HfSnS3Se (P3m1) was studied in r2SCAN0, where its calculated smallest direct gap equals 3.249 eV.